First-principles data

Compound & Symmetry & Case & Theory & Result \\
\hline
Sr$_{2}$RhPtN & #123 & substitutional phosphorus impurity at the nitrogen site, site fraction 1/6 & PBEsol & density of states within about 0.4 eV of the Fermi level 0.427 states/eV per atom \\
TiNbCo$_{2}$Si$_{2}$ & #8 & - & PBEsol & density of states within about 0.4 eV of the Fermi level 0.617 states/eV per atom; energy of mixing from NbCoSi and TiCoSi in the R-3m structure -5.147 meV/atom \\